DFT results

Task: estimate the r2SCAN+rVV10 result for NH adsorbed on TiN(111), with a full layer of NH in the places of the next N (coverage 1.08 per nm², intact) (remark: an idealized termination; a bond of the surface opens).
Answer: shortest N(adsorbate)-Ti(surface) bond length 1.71 Å and largest Δr(N–H) upon adsorption -0.029 Å